- α-quartz SiO2 (P3221), S on O's site next to a vacancy of Si, charge 0, C1 symmetry, local vibrational mode: the highest of 2, mostly of atoms other than the defect's S, in a phonon gap: PBEsol at r2SCAN's lattice (remark: its lab check passed, but had no case like this; the defect's name may not fit its relaxed structure) mode frequency (harmonic) 953 cm^-1
- wurtzite AlN, H-Ga pair (H_i–Ga_Al), charge -1, Cs symmetry, local vibrational mode: the highest of 3: RPBE at r2SCAN's lattice mode frequency (harmonic) 1655 cm^-1